First-principles data

C20H14MnO10 [P-1, No. 2] was studied in r2SCAN+rVV10 (remark: doubtful), where its electron effective mass equals 2.78 m_e.
Within PBEsol+D3(BJ), Li2CdGeS3Se [Cm, No. 8] is found to have an electron effective mass of 0.22 m_e.
Within DFT (r2SCAN), BeHg3S4 [I-42m, No. 121] is found to have an electron effective mass of 0.10 m_e.
Within DFT (r2SCAN), CuGa2PS2 [I-4m2, No. 119] is found to have an electron effective mass of 0.18 m_e.
SrMg2O3 [Immm] (on the lattice of BaMg2O3) was studied in DFT (r2SCAN), where its electron effective mass equals 0.37 m_e.
Within DFT (r2SCAN), Ba2AlGaSn2H2 [P3m1, No. 156] (+2.25% axial strain along [0001] at fixed cross-section) is found to have an electron effective mass of 0.07 m_e.
Within DFT (r2SCAN), Ba3PbO4 [Cmmm, No. 65] (remark: doubtful) is found to have an electron effective mass of 0.60 m_e.
Al2SeSCl2 [Pm, No. 6] (uniaxially strained by -2.4% along [010]) was studied in rev-vdW-DF2 (remark: doubtful), where its electron effective mass equals 0.29 m_e.